{"compound": "SrCa₂Ga₂Al₂", "space_group": "R-3m", "method": "r²SCAN", "average QTAIM atomic volume of Sr [Å³]": 21.9, "average QTAIM atomic volume of Ca [Å³]": 16.8, "average QTAIM atomic volume of Ga [Å³]": 39.1, "average QTAIM atomic volume of Al [Å³]": 24.2}